r2SCAN gives glassy 57.8SnO2-11.1In2O3-20WO3-11.1ZnO (mol%) (remark: a learned potential made the glass) a zero-frequency dielectric constant of 13.7.
r2SCAN gives glassy 70HfO2-30ZnO (mol%) (remark: a learned potential made the glass) a zero-frequency dielectric constant of 17.3.
r2SCAN gives glassy Si0.84B0.1Ba0.06O0.451N0.959 (remark: a learned potential made the glass) a zero-frequency dielectric constant of 7.40.
r2SCAN predicts that amorphous Hf73Al27 oxynitride with 17% N (remark: a learned potential made the glass) has a zero-frequency dielectric constant of 18.5.
r2SCAN predicts that amorphous Ge oxide (remark: a learned potential made the glass) has a zero-frequency dielectric constant of 5.43.
r2SCAN gives glassy 72SiO2-28GeO2 (mol%) (remark: a learned potential made the glass) a zero-frequency dielectric constant of 4.38.
r2SCAN gives amorphous Ge48S47Se5 (remark: a learned potential made the glass) a zero-frequency dielectric constant of 16.6.
r2SCAN gives amorphous Si62Mg17B11Al10 oxynitride with 20% N (remark: a learned potential made the glass) a zero-frequency dielectric constant of 5.91.
r2SCAN gives glassy 11.7Nb2O5-88.3TeO2 (mol%) (remark: a learned potential made the glass) a zero-frequency dielectric constant of 25.8.
r2SCAN gives glassy 37.9In2O3-40ZnO-11HfO2-11SnO2 (mol%) (remark: a learned potential made the glass) a zero-frequency dielectric constant of 16.4.
r2SCAN predicts that glassy Si54C13N33 (density 2.894 g/cm³) (remark: a learned potential made the glass) has a zero-frequency dielectric constant of 13.5.
r2SCAN gives amorphous Si80Al20 oxynitride with 60% N (remark: a learned potential made the glass) a zero-frequency dielectric constant of 7.48.
r2SCAN predicts that glassy 71.8SnO2-17.6Ga2O3-10.6GeO2 (mol%) (remark: a learned potential made the glass) has a zero-frequency dielectric constant of 13.7.
r2SCAN predicts that glassy Sb40S45Te15 (remark: a learned potential made the glass) has a zero-frequency dielectric constant of 33.4.
r2SCAN gives glassy Sb26Ge18Se56 (remark: a learned potential made the glass) a zero-frequency dielectric constant of 19.9.
r2SCAN predicts that glassy 39.3Al2O3-57.1SiO2-3.6B2O3 (mol%) (remark: a learned potential made the glass) has a zero-frequency dielectric constant of 6.17.